Computed values

crystal & symmetry & theory & result & experiment \\
\hline
osarsite (OsAsS) & P2$_1$/c, No. 14 & DFT-r2SCAN & ρ$_{calc}$ 10.03 g/cm³; signed distance to the hull of all other phases (positive above) -50 meV atom⁻¹; E$_{coh}$ 5.09 eV/atom & density = 10.03 g/cm³ (arsenopyrite type, 298 K, X-ray density) \\
NiFeO(PO4) & C2/c & DFT-r2SCAN & ρ$_{calc}$ 4.33 g/cm³; signed distance to the hull of all other phases (positive above) 14 meV atom⁻¹; E$_{coh}$ 5.28 eV/atom & - \\
TiC & P6$_3$/mmc, No. 194 & DFT-r2SCAN & ρ$_{calc}$ 4.64 g/cm³; E$_{coh}$ 6.68 eV/atom; density of states at the Fermi level 0.24 per eV per atom & TiC (NaCl type, Fm-3m): density = 4.939 g/cm³; TiC (cubic, Fm-3m): cohesive energy = 7.1 eV per atom (atomization energy from thermochemical data at 298 K) \\
WIr & Cmcm, No. 63 & DFT-PBE & ρ$_{calc}$ 20.20 g/cm³; E$_{coh}$ 7.99 eV/atom; density of states at the Fermi level 1.04 per eV per atom & - \\
B$_2$CN$_2$ & P3m1, No. 156 & r²SCAN+rVV10 & ρ$_{calc}$ 2.34 g/cm³; signed distance to the hull of all other phases (positive above) 2 meV atom⁻¹; E$_{coh}$ 7.11 eV/atom & - \\
LaGa$_2$ & P6/mmm, No. 191 & DFT-r2SCAN & ρ$_{calc}$ 6.44 g/cm³; E$_{coh}$ 4.02 eV/atom; density of states at the Fermi level 0.45 per eV per atom & - \\
Ti$_{2}$EuCaO$_{6}$ & Cmmm, orthorhombic & DFT-r2SCAN & ρ$_{calc}$ 5.53 g/cm³; signed distance to the hull of all other phases (positive above) 21 meV atom⁻¹; E$_{coh}$ 6.50 eV/atom; density of states at the Fermi level 0.52 per eV per atom & - \\
pyrochlore-type PbTiO$_3$ & - & r²SCAN+U & ρ$_{calc}$ 7.46 g/cm³; signed distance to the hull of all other phases (positive above) 200 meV atom⁻¹; density of states at the Fermi level 0.41 per eV per atom & PbTiO3 (macedonite, tetragonal, P4mm): density = 7.82 g/cm³ (natural mineral) \\
RbTlTe & P4/nmm & r²SCAN+rVV10 & ρ$_{calc}$ 5.70 g/cm³; E$_{coh}$ 2.65 eV/atom & - \\
CrV2O7 & C2 & r²SCAN+U & ρ$_{calc}$ 3.47 g/cm³; signed distance to the hull of all other phases (positive above) 55 meV atom⁻¹ & - \\
VCl$_2$·2H$_2$O & C2/m, No. 12 & DFT-PBE & ρ$_{calc}$ 2.16 g/cm³; signed distance to the hull of all other phases (positive above) 18 meV atom⁻¹; E$_{coh}$ 3.72 eV/atom & - \\
LiYBe2O4 & I-4 & DFT-r2SCAN & ρ$_{calc}$ 4.09 g/cm³; signed distance to the hull of all other phases (positive above) 114 meV atom⁻¹; E$_{coh}$ 6.04 eV/atom & - \\
Cs2AlClF4 & I4/mcm & DFT-r2SCAN & ρ$_{calc}$ 2.84 g/cm³; signed distance to the hull of all other phases (positive above) 132 meV atom⁻¹; E$_{coh}$ 4.39 eV/atom & - \\
O3-LiCrO$_2$ & - & r²SCAN+U & ρ$_{calc}$ 4.33 g/cm³ & - \\
Zr$_2$NiRh$_5$B & I4mm, No. 107 & DFT-r2SCAN & ρ$_{calc}$ 10.13 g/cm³; signed distance to the hull of all other phases (positive above) -12 meV atom⁻¹; E$_{coh}$ 6.32 eV/atom; density of states at the Fermi level 0.59 per eV per atom & - \\
LaMoO3 & Pnma & r²SCAN+U & ρ$_{calc}$ 6.98 g/cm³; signed distance to the hull of all other phases (positive above) -73 meV atom⁻¹ & - \\
BaLaCuO$_2$(BO$_3$) & P4bm, No. 100 & DFT-r2SCAN & ρ$_{calc}$ 6.12 g/cm³; signed distance to the hull of all other phases (positive above) -18 meV atom⁻¹; E$_{coh}$ 6.09 eV/atom & - \\
TlMg4AsSe4 & R3m & r²SCAN+rVV10 & ρ$_{calc}$ 4.25 g/cm³; E$_{coh}$ 3.45 eV/atom & - \\
As4S7 & P21 & r²SCAN+D4 & ρ$_{calc}$ 2.66 g/cm³; signed distance to the hull of all other phases (positive above) 169 meV atom⁻¹ & - \\
CaZrGeO$_5$ & P-1, No. 2 & DFT-PBE & ρ$_{calc}$ 4.30 g/cm³; signed distance to the hull of all other phases (positive above) 4 meV atom⁻¹; E$_{coh}$ 6.15 eV/atom & - \\
Y$_3$RuAl$_3$Ge$_2$ & P-62m, No. 189 & DFT-PBE & ρ$_{calc}$ 5.49 g/cm³; signed distance to the hull of all other phases (positive above) -24 meV atom⁻¹; E$_{coh}$ 4.92 eV/atom; density of states at the Fermi level 0.35 per eV per atom & - \\
CsKO & Cmcm, No. 63 & DFT-r2SCAN & ρ$_{calc}$ 4.09 g/cm³; signed distance to the hull of all other phases (positive above) 119 meV atom⁻¹; E$_{coh}$ 2.48 eV/atom & - \\
SrFeRhAs$_2$ & I-4m2, No. 119 & DFT-r2SCAN & ρ$_{calc}$ 6.63 g/cm³; signed distance to the hull of all other phases (positive above) 37 meV atom⁻¹; E$_{coh}$ 4.26 eV/atom; density of states at the Fermi level 0.77 per eV per atom & - \\
Mg$_8$Zr$_2$As$_3$Se$_7$ & R3m, No. 160 & DFT (LDA) & ρ$_{calc}$ 4.90 g/cm³; density of states at the Fermi level 0.13 per eV per atom & - \\